First-principles data

[r2SCAN+D3(BJ)-ATM] (11-20)-oriented CaHgO2 surface (space group P6_3/mmc, No. 194), film thickness 3.6 Å: γ_surf = 0.68 J/m2
[r²SCAN] PdAgF4 (space group C2/c, No. 15), substitutional Se impurity at the F site (2-fold site), site fraction 1/16: ΔE_sub = 1.27 eV
[r²SCAN] KBrF4 (space group I4/mcm, No. 140), substitutional Ba impurity at the K site, site fraction 1/4: net spin magnetization integrated over the cell = 1 Bohr magnetons, maximum spin magnetic moment on a single atom = 0.192 Bohr magnetons
[HSE] Hg2Mo2O7 (space group P2/c): cell parameter a = 6.023 Å, lattice parameter b = 4.011 Å, c-axis lattice parameter = 14.87 Å
[HSE] K2PdS2 (space group Cmc2_1, No. 36), neutral Pd self-interstitial, 30-atom supercell: theoretical max. energy gap near EF = 1.827 eV, theoretical E_LUMO − E_HOMO = 1.827 eV
[GGA-PBEsol] CdHgS2 (space group Cmmm): theoretical band gap = 0.30 eV
[GGA-PBEsol] Bi2Sb2S3Se3, neutral antisite S on the Bi sublattice (3-fold site) in a sheet, 30-atom supercell (remark: doubtful: it relaxed to a cell whose proportions differ from the given one's by over 8%): theoretical max. energy gap near EF = 0.518 eV, theoretical E_LUMO − E_HOMO = 0.142 eV
[SevenNet-l3i5 (machine-learned potential)] Sc4BBi2 (space group I4/mmm, No. 139): V/N = 23.3 A^3/atom
[DFT-LDA] CaCuP2 (space group Cmcm, No. 63) (remark: doubtful: it includes the strain energy of another functional's geometry): ΔEf = -0.67 eV per atom
[r2SCAN+rVV10] Hf3Te2 (space group I4/mmm, No. 139): density of states within about 0.4 eV of the Fermi energy = 0.515 states/eV per atom
[WC] Zr6MoRh (space group I4/mmm): density of states within about 0.2 eV of the Fermi energy = 1.097 states/eV per atom
[vdW-DF-cx] (100)-oriented Ti5Si surface (space group Cmmm, No. 65), film thickness 3.9 Å: density of states within about 0.2 eV of the Fermi energy = 1.430 states/eV per atom
[PBEsol+SOC] Mg2STe (space group R3m, No. 160), neutral Mg-site vacancy (next to 1 S and 3 Te), 64-atom supercell: net spin magnetization integrated over the cell = 0.006 Bohr magnetons, maximum spin magnetic moment on a single atom = 0.000 Bohr magnetons
[r²SCAN] (10-10)-oriented CrRhAs surface (space group P-62m, No. 189), film thickness 16.6 Å (remark: not the ground state): density of states within about 0.2 eV of the Fermi energy = 0.508 states/eV per atom, electron spin polarization in an energy window around EF = 33.58 %, maximum spin magnetic moment on a single atom = 3.697 Bohr magnetons
[HISS] (010)-oriented Sr2LuNbO6 surface (space group P2_1/c, No. 14), film thickness 5.8 Å (remark: doubtful: it includes the strain energy of another functional's geometry): γ_surf = 1.15 J/m2
[TM] W2FeB2 (space group P4/mbm), Se substituting for B, 1 in 12 (remark: doubtful: it includes the strain energy of another functional's geometry): ΔE_sub = 4.99 eV